compound & space group & functional & calculated band gap [eV] \\
\hline
Zn6CdSnSe8 & P-42m & HSE12s & 0.72 \\